First-principles data

Within GGA-PBEsol, BaSBr [Immm, No. 71] is found to have a minimum optical phonon frequency ω_min at the Γ point (imaginary modes negative) of 49.70 cm-1, a direction-averaged optical dielectric constant of 3.694, a κ_l,avg (300 K) of 2.015 W/(m·K), a mean κ_lat of the monoisotopic crystal at room temperature of 2.021 W/(m·K) and an orientationally averaged refractive index in the long-wavelength limit of 1.922.